DFT results

Within r²SCAN+rVV10, C16H15N3O3S (No. 2) is found to have an electron effective mass along a direction 9° from [01−1] of 1.2 m_e, an electron effective mass along a direction 15° from [1−1−1] of 5.1 m_e and an effective electron mass at 15° to the a* axis of 11 m_e.